DFT results

compound, symmetry, case, functional, "computed direct gap Eg,dir [eV]", measured
NaBiCl₄, -, freestanding sheet, PBE, 3.082, -
ordered Ge₀.₅Si₀.₅O₂, P3̄m1, -, HSE06, 5.635, -
ZnSe, P63mc, on the lattice of ZnS, HSE06@PBE, 3.110, unstrained ZnSe (F-43m): band gap = 2.71 eV (direct)
rock-salt NaBr, Fm3̄m, (001)-plane biaxial strain: -2.4%, AM05, 4.225, unstrained NaBr (Fm-3m): band gap = 7.4 eV